Simulation summary

At the r²SCAN level, tetragonal V<sub>5</sub>WSi<sub>2</sub> (P-4m2) shows a modulus of rigidity (G) of 108 GPa and an elastic modulus (E) of 279 GPa.
According to r²SCAN, Sn4Ge25 (I-4) has a magnetic moment per atom of 0.0 Bohr magnetons per atom.
At the linear response in r2SCAN level, hexagonal Ti<sub>2</sub>MoC<sub>2</sub>N (P6<sub>3</sub>/mmc) (spin-orbit: if heavy) shows an electron-phonon coupling constant λ of 0.93.
According to r²SCAN, hexagonal Zr<sub>3</sub>V<sub>2</sub>Sn<sub>3</sub> (P6<sub>3</sub>/mcm) has a magnetic moment per atom of 0.0 Bohr magnetons per atom.
According to derived from AMSET without the carriers' screening of phonons (r2SCAN's bands fitted to HSE06's, with spin-orbit coupling), and from the phonons' Boltzmann equation (r2SCAN+rVV10), monoclinic PbSnS<sub>2</sub> (P2<sub>1</sub>/m) (temperature: 300) has a dimensionless figure of merit at 600 K, optimised over electron concentration, with the phonon thermal conductivity scaled from 300 K of 0.64.
At the r2SCAN+rVV10 level, the (105) surface plane of tetragonal Ac<sub>2</sub>O<sub>2</sub>Te (I4/mmm) shows a surface energy of 0.9 J/m2.
At the GGA-PBEsol level, monoclinic Ag<sub>2</sub>Zn<sub>2</sub>Fe(PO<sub>4</sub>)<sub>3</sub> (Cc) shows a max. atomic moment of 3.68 μ_B, a J<sub>s</sub> of 0.00 T and an energy gain of the FM state over the most stable alternative spin configuration of -31 meV per magnetic atom.
At the r2SCAN+rVV10, quasi-harmonic to first order level, Ni2TeS3 (P21) shows an average linear thermal expansion coefficient from 300 to 1000 K calculated with r2SCAN of 11.7 ppm/K, a r2SCAN thermal pressure coefficient at room temperature of 2.69 MPa/K, an average Grüneisen parameter at room temperature (r2SCAN) of 1.21 and an average linear thermal expansion coefficient at room temperature (dispersion-corrected r2SCAN) of 11.4 ppm/K.
At the DD-r2SCANH with spin-orbit coupling level, ScSbO4 (I41md) shows an offset of the lowest direct gap above the band gap computed with DD-r²SCANH of 0.00 eV.
At the r2SCANh level, CdZnHfS4 (Imma) shows a magnetic moment per atom of 0.0 Bohr magnetons per atom.
At the GGA-PBEsol level, the (110) surface of CaCu2Al (Pna21) shows a surface energy of 1.0 J/m2.
According to perturbation theory (r2SCAN), orthorhombic CuAs<sub>2</sub> (Pca2<sub>1</sub>) (temperature: 600, bands: hse06, carriers: electrons, doping: 19) has a high-frequency dielectric constant used as input to AMSET of 18.7.
According to the bands' velocities (r2SCAN, with PBEsol's spin-orbit correction), trigonal ScSiTe (P-3m1) (spin-orbit: if heavy) has an unscreened free-carrier plasma energy (r2SCAN meta-GGA, any SOC correction included) of 2.97 eV.
According to r2SCAN, with a core hole, YCuO2 (P2/c) has a mean O 1s core-level binding energy from core-hole calculations of 529.74 eV and a largest O 1s core-level shift between any two sites of 0.86 eV.
According to r²SCAN, TlIr3Sb2Te6 (C2/m) has a cell volume per atom of 28 Å³ per atom.
According to an independent-particle absorption spectrum (r2SCAN, shifted to HSE06's gap), monoclinic YTa<sub>2</sub>O<sub>5</sub>N (Pc) (gap: HSE06, wavelength: 589, thickness: 500) has a calculated absorption onset relative to the band gap of 0.10 eV, a real refractive index (589 nm) of 2.31 and an optical birefringence at 589 nm of 0.019.
At the r2SCAN+U level, Ca2CoVO6 (P21/c) shows a formation energy of -2.5 eV atom⁻¹.
At the HSE06 with spin-orbit coupling where it matters, at 300 K level, Si6As8Se3 (P31m) (carriers: electrons) shows an n-type DOS effective mass m<sub>d</sub>* at the HSE06 level of 1.80 m0.
According to r2SCAN+rVV10, without spin-orbit coupling, at 300 K, ZrSe2 (Fd-3m) has a conduction-band density of states effective mass of 0.40 m0 and a valence-band DOS effective mass of 0.92 m0.
At the r2SCAN+U level, orthorhombic Cs<sub>2</sub>Li<sub>3</sub>VO<sub>4</sub> (Ibam) shows a cell volume per atom of 15 Å³ per atom.
At the HSE level, hexagonal BePo (P6<sub>3</sub>mc) shows a calculated band gap E<sub>g</sub> of 2.4 eV.
According to r²SCAN, HgInSbTe (P3m1) has a magnetic moment per atom of 0.0 Bohr magnetons per atom.
According to r2SCAN+rVV10, orthorhombic Cu<sub>3</sub>VSeS<sub>3</sub> (Cmc2<sub>1</sub>) has a max. principal κ<sub>L</sub> (300 K, BTE, r2SCAN) of 9.56 W/(m·K) and a κ<sub>lat</sub> of a polycrystal with 50 nm grains normalised to the single-crystal value (vdW-corrected r2SCAN, T = 300 K) of 32 %.
At the r²SCAN level, the (100) surface plane of monoclinic CsHgAlTe<sub>3</sub> (P2<sub>1</sub>/c) shows a surface energy of 0.1 J/m2.
At the r2SCAN+rVV10 level, the (110) surface plane of tetragonal ordered Cs<sub>2</sub>CdGe<sub>0.5</sub>Si<sub>0.5</sub>Te<sub>4</sub> (P-42m) (remark: may be polar) shows a surface energy of 0.7 J/m2.
According to perturbation theory (r2SCAN), rhombohedral SrZrN<sub>2</sub> (R-3m) (temperature: 300, bands: hse06, carriers: electrons, doping: 19) has a high-frequency dielectric constant used as input to AMSET of 9.1.
At the r²SCAN level, the (100) surface plane of tetragonal MgBeSi<sub>2</sub>As<sub>4</sub> (I-4) shows an ionisation energy of 4.9 eV.
At the HSE level, InSiAsO6 (P2/m) shows a formation energy of -1.9 eV atom⁻¹.
At the HSE06 with spin-orbit coupling level, monoclinic BiBO<sub>3</sub> (Cc) shows a CBM k-linear spin-splitting strength (HSE06+SOC) of 0.78 eV Å, an overall proportion of CBM spin polarization along one axis from HSE06 of 89 %, a difference between the minimum direct gap and the fundamental gap (HSE06+SOC) of 0.15 eV, an overall proportion of VBM spin polarization along one axis from HSE06 of 50 %, a valley splitting energy at the top of the valence band with the HSE06 hybrid functional of 0.000 meV and a Rashba contribution to the spin texture at the conduction band edge (HSE06) of 80 %.
At the r2SCAN+rVV10 level, triclinic Na<sub>3</sub>V<sub>5</sub>O<sub>14</sub> (P-1) (temperature: 300) shows a max. principal κ<sub>L</sub> (300 K, BTE, r2SCAN) of 1.11 W/(m·K), a lattice contribution to the thermal conductivity at room temperature (directional average, single isotope per element, r2SCAN + BTE) of 1.03 W/(m·K), a relative weight of four-phonon processes in the scattering of heat-conducting phonons at room temperature (r2SCAN Boltzmann transport) of 15.0 %, a κ-weighted median phonon MFP (r2SCAN, BTE, 300 K) of 16.0 nm, a phononic thermal conductivity κ<sub>ph</sub> parallel to the crystallographic a axis at room temperature from the BTE at the r2SCAN level of 1.01 W/(m·K) and a b-axis κ<sub>l</sub> at room temperature obtained by solving the BTE with the r²SCAN functional of 1.00 W/(m·K).
According to r²SCAN, the (11-22) surface plane of hexagonal ScAs (P-6m2) has a surface energy of 0.9 J/m2.
At the HSE06, with r2SCAN's spin-orbit correction level, InGeAsS (P3m1) (wavelength: 580, thickness: 500, diameter: 5, bias: 0, gap: HSE06, bands: semilocal) shows a calculated band gap energy E<sub>g</sub> of the photodiode material of 1.12 eV.